First-principles data

Sb substituting for Si at the (110) twin boundary in MnP-type NiSi, one solute atom per 0.68 nm² | RPBE (remark: not checked against measurements) | segregation energy from a substitutional site in bulk NiSi (negative if bound) (most stable site): -0.19 eV